Computed values

Ti2S (P-3m1)
functional: PBEsol
product of resistivity and electron mean free path in the ab plane: 32.01 10⁻¹⁶ Ω m²
c-axis resistivity scaling figure of merit (ρ$_{0λ}$): 22.55 10⁻¹⁶ Ω m²

WC-type MoP
functional: WC
product of resistivity and electron mean free path in the ab plane: 12.51 10⁻¹⁶ Ω m²
c-axis resistivity scaling figure of merit (ρ$_{0λ}$): 8.974 10⁻¹⁶ Ω m²

δ-TiCu (P4/mmm)
functional: PBE
product of resistivity and electron mean free path in the ab plane: 4.803 10⁻¹⁶ Ω m²
c-axis resistivity scaling figure of merit (ρ$_{0λ}$): 7.334 10⁻¹⁶ Ω m²

alpha-Mg
functional: PBEsol
product of resistivity and electron mean free path in the ab plane: 9.828 10⁻¹⁶ Ω m²
c-axis resistivity scaling figure of merit (ρ$_{0λ}$): 8.916 10⁻¹⁶ Ω m²